Simulation summary

W migration by the vacancy mechanism in Al [Fm-3m] (on Al's site, paired with a vacancy of Al) was studied in optB86b-vdW on r²SCAN geometries (remark: the same calculation in r2SCAN missed its lab check on differences between solutes), where its activation energy of diffusion with equilibrium vacancies equals 2.91 eV and its Q at fixed vacancy concentration equals 2.38 eV. One impact of a neutral 50 eV Ar atom on amorphous SiO2 with OSiMe3 and OH coverages of 2.1 and 2.1 nm⁻² respectively (perpendicular incidence, aimed 0.1 Å off the highest Si atom, path 1.55 Å from H (1.8 Å above the top) and 1.67 Å from H (1.9 Å above the top), substrate at 0 K, at maximum force on the projectile) was studied in PBEsol on r²SCAN geometries (remark: not checked against measurements; one trajectory, not a mean; a learned potential made the glass), where its potential energy relative to the slab at rest and the projectile at infinity equals 25.46 eV.